Computed values

Crystal  Symmetry  System  Method  Remark  Result  observed
CuAlCOCl4  P-1  -  MACE-MPA-0+D3(BJ) (machine-learned potential)  doubtful  heat of formation -1.19 eV atom⁻¹  -
I2 Mo1 O2  C2/c  -  rVV10  -  V/N 25.1 Å³/atom  -
chalcopyrite copper indium disulfide  -  under biaxial strain of +2% in the (001) plane  evGW0@r²SCAN  -  calculated Eg (direct) 0.455 eV  unstrained CuInS2 (chalcopyrite, I-42d): band gap 1.53 eV
F6 In2 Zr1  P-3m1  under biaxial strain of -3.6% in the (0001) plane  HSE06+BSE  -  EB of the lowest-lying direct exciton 0.667 eV; excitation energy of the lowest-lying bright excitonic state 3.493 eV; refractive index at λ = 589 nm from the Bethe–Salpeter equation 2.281  -
BaTa2P2  I4/mmm  -  GGA-PBEsol  -  V/N 21.3 Å³/atom  -
Cd1 Ga3 Sc2  P3m1  -  GGA-PBEsol  -  lowest zone-centre optic mode frequency (negative when imaginary) 92.50 cm^-1; ab-plane electron-phonon resistivity at 300 K 31.02 μΩ-cm; phonon-limited resistivity along the c axis at 300 K 109.7 μΩ-cm; λe-ph 0.381; electronic mean free path at T = 300 K 5.479 nm  -
F6 Hg1 Pb1  R-3  -  GGA-PBEsol  without LO-TO splitting  highest optical phonon frequency at Γ 493 cm^-1  -
Au1 H2 Li1  R-3m  [0001] axis strained uniaxially by -3%  B1WC  -  calculated Eg 1.13 eV  -